Calculated properties

We ran PET-OMAD-S (machine-learned potential) on As2NbSn2Ti in P4mm, #99 (remark: without LO-TO splitting) and found that its highest optical phonon frequency at Γ is 283 cm⁻¹.
When Cd2KPb2Rb3 in Pm, #6 is calculated with r2SCAN meta-GGA (remark: without LO-TO splitting), the highest optical phonon frequency at Γ is 162 cm⁻¹.